According to GGA-PBEsol, MnP-type PdSi(001) (6.1 Å slab) has a work function of 4.58 eV.
At the r2SCAN meta-GGA level, a neutral ruthenium-on-tantalum antisite defect (Ru_Ta) in Co2RuTa [P4/mmm] (32-atom supercell, referenced to the pure elements) shows a formation energy of 1.86 eV.
At the GGA-PBE level, PtTiGe2(010) [Pmc2_1] (6.5 Å slab) shows a work function of 4.78 eV.
At the PET-OMAD-S (machine-learned potential) level, Ru2LaP2 [I4/mmm] shows a formation energy of -1.08 eV/atom.
At the GGA-PBEsol level, a neutral aluminum-on-rhodium antisite defect (Al_Rh) in Al2RhLi [Fm-3m] (calculated in a cell of 32 atoms) shows a density of states within about 0.4 eV of the Fermi level of 0.310 states/eV per atom.
At the PBEsol0 level, Zn substituting for Al in AlCl3 [C2/m] (under -1.5% of biaxial strain in the (001) plane, 25% Zn) shows a net spin moment of the cell of 1 μB and a largest spin moment on one atom of 0.147 μB.
According to GGA-PBEsol, NiCoRu2 [Pmmm] has a bulk modulus of 292 GPa.
At the PBE+D3(BJ) level, ReMoS4 [Pmma] shows a volume of 17.0 Å³/atom.
According to GGA-PBE, Al2GaCa3Sb [Imm2] has an elastic Debye temperature of 318.3 K.
At the GGA-PBE level, LiMg2 [P-3m1] shows a density of states within about 0.4 eV of the Fermi level of 0.432 states/eV per atom.
According to GGA-PBEsol, the (100) surface of Sr2HfSnO6 [I4/m] (11.4 Å film) has an electron affinity of 3.39 eV.
At the SevenNet-l3i5+D3(BJ) (machine-learned potential) level, RbAlHf2SO5 [Pmmm] shows a shear modulus (Hill average) of 69.18 GPa, a Young's modulus (Hill average) of 176.6 GPa, a highest zone-centre vibration of the computed cell of 782.6 cm⁻¹, a Poisson's ratio (Hill average) of 0.276, a longitudinal speed of sound in a polycrystal of 6.139 km/s and a transverse speed of sound in a polycrystal of 3.414 km/s.
According to GGA-PBEsol, IrTiO4(100) [Cmmm] (9.6 Å slab) has a density of states within about 0.2 eV of the Fermi level of 0.626 states/eV per atom.
At the r²SCAN+rVV10 level, a sheet of In2SeS [R3m] (4 layers) (remark: doubtful) shows an electron affinity of 4.49 eV.
At the GGA-PBE level, CoRh2O4 [Fd-3m] (remark: doubtful: it includes the strain energy of another functional's geometry) shows a formation energy of -0.82 eV/atom.
According to revPBE, Sn2Au(111) [Fm-3m] (7.7 Å slab) (remark: doubtful: it includes the strain energy of another functional's geometry) has a surface energy of 0.18 J/m2.